Calculated properties

Cr3Si-type V3Ge, neutral Ge antisite on the vanadium site, 32-atom supercell; DFT-LDA; mean outward NN displacement Δr around the defect: 0.045 Å; maximum change in position of a host atom: 0.109 Å